Computed values

1. Ba₂NiRh (No. 160): r2SCAN+rVV10 wavelength of the dip in R(λ) 610 nm, reflectance at the dip 42 %
2. BaAl₂Te₄ (No. 97): r2SCAN+rVV10 barium 5p occupation number per atom 6.0, occupied Ba 5p band centre relative to the VBM -13.00 eV, aluminum 3p occupation number per atom 1.8, tellurium 5s occupation number per atom 1.7, occupied Te 5s band centre relative to the VBM -10.28 eV, tellurium 5p occupation number per atom 4.7
3. Ag₂Ga₄Al (No. 166): r²SCAN density 7.17 g/cm^3
4. MgZn₃Se₄ (No. 121): r²SCAN modulus of rigidity (G) 25.7 GPa, modulus of elasticity in tension 67.5 GPa, Poisson's ratio 0.31, density 4.72 g/cm^3, bulk modulus −V(∂P/∂V) 60.8 GPa, universal anisotropy 0.85
5. Y₂Ir₃PdGa₄ (No. 115): r²SCAN unscreened intraband plasma energy 4.22 eV, lowest principal unscreened plasma frequency 3.26 eV, lowest plasmon energy ħω_pl 14.38 eV, localised surface plasmon Q factor (−ε_1/ε_2) for 633 nm light 0.06, solar-weighted absorptance of an optically thick sample 39 %, fraction of daylight transmitted by a 10-nm-thick film 25 %
6. AgZn₇ (No. 225): r²SCAN mean Bader charge on silver atoms -0.34 e, mean Bader charge on zinc atoms 0.05 e
7. Zr₂PdH₂ (No. 139): r²SCAN bulk modulus B_0 139 GPa
8. CaIn₂Ge (No. 123): r²SCAN mean Bader basin volume V_Bader of Ca 13.9 Å^3, mean Bader basin volume V_Bader of In 26.5 Å^3, mean Bader basin volume V_Bader of Ge 28.5 Å^3